When SiHCl₃ adsorbate on the (110) face of chlorinated rutile TiO₂, 2.6 terminal Cl/nm² and 2.6 bridging Cl/nm² (coverage 0.87 per nm², intact) is calculated with r2SCAN+rVV10, the shortest H-Ti bond length between adsorbate and surface is 2.32 Å, the largest change in Si–Cl bond distance upon adsorption is -0.020 Å and the largest change in Si–H bond distance upon adsorption is 0.013 Å.